## low-density a-InGaZnO4 (ρ = 4.75 g/cm³), In atom (bonded to 5 O; 2.63 Å from the defect) at interstitial H (charge +1; as a hydroxyl; nearest metals In at 2.6 Å, In at 2.6 Å, Ga at 2.8 Å, Zn at 3.4 Å and In at 3.5 Å)
r2SCAN results
remark: not checked against measurements; a learned potential made the glass; without the cell's charged background, about 0.2 eV higher per unit of positive charge; with the core hole its sign may differ
initial-state In 1s core-level binding energy shift relative to the In average in the defect-free film: 0.05 eV
initial-state In 1s core-level binding energy shift relative to the same atom in the defect-free structure: 0.01 eV